{"compound": "cubic GaGdO3", "space_group": "Pm-3m", "method": "DFT-HSE06", "net magnetic moment μ [Bohr magnetons per atom]": 1.40}